Task: estimate the RPBE result for a single Ru adatom on 1.5% biaxially tensile-strained Co(0001).
Answer: distance to the nearest Co atom (at its lowest site) 2.36 Å, height above the clean surface's outermost atom (at its lowest site) 1.81 Å, Bader charge (at its lowest site) -0.13 e, magnitude of its Hirshfeld spin moment (at its lowest site) 2.06 μB and energy in the hcp hollow less that in the fcc hollow -0.080 eV